{"compound": "a-InGaZnO4 (cooling rate 3 K/ps)", "system": "O atom (bonded to 1 In, 1 Ga and 2 Zn; to 1 In, 1 Ga and 1 Zn without the defect; 3.80 Å from the defect) at interstitial H (charge +1; as a hydroxyl; nearest metals In at 2.6 Å, Zn at 2.6 Å, In at 2.6 Å, Ga at 2.7 Å and Zn at 2.9 Å)", "method": "LAK on r²SCAN geometries", "remark": "such values missed their lab check; a learned potential made the glass; includes a lasting rearrangement of the glass; the sign means little, as η is near 1", "¹⁷O quadrupole coupling C_Q (eQV_zz/h) [MHz]": 2.17}